Computed values

Crystal; Space group; System; Theory; Result
Cd2Mg2KAs3; R-3m; -; DFT-PBEsol; atomic volume 25.2 Å3/atom
trigonal Se; P3121; -2.25% (10-10) biaxial strain; PET-OMat-S+D3(BJ) (machine-learned potential); "energy relative to the unstrained structure 3.329 meV/atom; direction-averaged in-plane stress σ_ip (positive for tension) -0.962 GPa"